Simulation summary

crystal & symmetry & case & theory & remark & result \\
\hline
AlN & P63mc & V on Al's site at the threading screw (c-type) dislocation, Burgers vector [0001], line along [0001], lowest core structure found, one defect per 10.0 Å of line & r2SCAN meta-GGA & not checked against measurements & transition level above the bulk valence band (+2/+1, at the core) 1.61 eV; transition level above the bulk valence band (+1/0, at the core) 2.18 eV; transition level above the bulk valence band (0/-1, at the core) 2.49 eV; transition level above the bulk valence band (-1/-2, at the core) 3.22 eV; transition level above the bulk valence band (+2/+1, in the bulk) 1.16 eV; transition level above the bulk valence band (+1/0, in the bulk) 2.00 eV \\
Si & Fd-3m & S on Si's site at the 90° Shockley partial, Burgers vector 1/6⟨112⟩, line along ⟨110⟩, glide plane (111), core structure: glide set, with the double-period reconstruction, one defect per 15.4 Å of line & r2SCAN meta-GGA & not checked against measurements & transition level above the bulk valence band (+2/+1, in the bulk) 0.23 eV; transition level above the bulk valence band (+1/0, in the bulk) 0.58 eV \\
cubic aluminium antimonide & F$\bar{4}$3m & Zn on Al's site at the Al core of the 30° Shockley partial, Burgers vector 1/6⟨112⟩, line along ⟨110⟩, glide plane (111), core structure: glide set, with its core atoms paired along the line, one defect per 17.5 Å of line & r2SCAN meta-GGA & not checked against measurements; includes the potential of a charged line, which depends on the cell & transition level above the bulk valence band (+1/-1, at the core) 0.62 eV \\
hexagonal carborundum & P6$_3$mc & Cu on Si's site at the C core of the basal 90° Shockley partial, 4H polytype, Burgers vector 1/3⟨1-100⟩, line along ⟨11-20⟩, glide plane (0001), core structure: glide set, with the single-period reconstruction, one defect per 12.3 Å of line & HSE06 on r²SCAN geometries & not checked against measurements & transition level above the bulk valence band (0/-1, in the bulk) 1.23 eV; transition level above the bulk valence band (-1/-2, in the bulk) 1.87 eV; transition level above the bulk valence band (-2/-3, in the bulk) 2.77 eV \\
cubic gallium(III) arsenide & F$\bar{4}$3m & Sn on Ga's site at the As core of the 90° Shockley partial, Burgers vector 1/6⟨112⟩, line along ⟨110⟩, glide plane (111), core structure: glide set, with the double-period reconstruction, one defect per 16.0 Å of line & r2SCAN meta-GGA & not checked against measurements; includes the potential of a charged line, which depends on the cell & transition level above the bulk valence band (+1/-1, at the core) 0.35 eV; transition level above the bulk valence band (-1/-2, at the core) 0.50 eV; transition level above the bulk valence band (-2/-3, at the core) 0.70 eV \\
cubic indium(III) phosphide & F$\bar{4}$3m & interstitial Ni at the P core of the 30° Shockley partial, Burgers vector 1/6⟨112⟩, line along ⟨110⟩, glide plane (111), core structure: glide set, with its core atoms paired along the line, one defect per 16.7 Å of line & r2SCAN meta-GGA & not checked against measurements; includes the potential of a charged line, which depends on the cell & transition level above the bulk valence band (0/-1, at the core) 0.69 eV \\
AlAs & F-43m & Zn on Al's site at the As core of the 90° Shockley partial, Burgers vector 1/6⟨112⟩, line along ⟨110⟩, glide plane (111), core structure: glide set, with the double-period reconstruction, one defect per 16.1 Å of line & r2SCAN meta-GGA & not checked against measurements & transition level above the bulk valence band (0/-1, in the bulk) 0.10 eV \\
Ge & Fd-3m & interstitial C at the perfect screw dislocation, Burgers vector 1/2⟨110⟩, line along ⟨110⟩, core structure: glide set, reconstructed with a double period, one defect per 16.1 Å of line & r2SCAN meta-GGA & not checked against measurements & transition level above the bulk valence band (+1/0, in the bulk) 0.17 eV \\
GaN & P63mc & interstitial Be at the threading mixed (a+c) dislocation, Burgers vector 1/3⟨11-23⟩, line along [0001], glide plane (1-100), lowest core structure found, one defect per 10.4 Å of line & r2SCAN meta-GGA & not checked against measurements & transition level above the bulk valence band (+2/0, at the core) 1.04 eV \\
cubic gallium(III) phosphide & F$\bar{4}$3m & Si on Ga's site at the Ga core of the perfect 60° dislocation, Burgers vector 1/2⟨110⟩, line along ⟨110⟩, glide plane (111), core structure: glide set, with a 5/7 ring and a single period, one defect per 15.4 Å of line & HSE06 on r²SCAN geometries & not checked against measurements; includes the potential of a charged line, which depends on the cell & transition level above the bulk valence band (+1/-1, at the core) 0.99 eV \\
cubic zinc(II) sulfide & F$\bar{4}$3m & Cu on Zn's site at the S core of the 30° Shockley partial, Burgers vector 1/6⟨112⟩, line along ⟨110⟩, glide plane (111), core structure: glide set, unreconstructed, one defect per 15.2 Å of line & r2SCAN meta-GGA & not checked against measurements & transition level above the bulk valence band (0/-1, in the bulk) 0.71 eV \\
ZnO & P63mc & Zn vacancy at the threading mixed (a+c) dislocation, Burgers vector 1/3⟨11-23⟩, line along [0001], glide plane (1-100), lowest core structure found, one defect per 10.4 Å of line & r2SCAN meta-GGA & not checked against measurements & transition level above the bulk valence band (0/-1, at the core) 0.54 eV; transition level above the bulk valence band (-1/-2, at the core) 0.80 eV; transition level above the bulk valence band (0/-1, in the bulk) 0.21 eV; transition level above the bulk valence band (-1/-2, in the bulk) 0.54 eV \\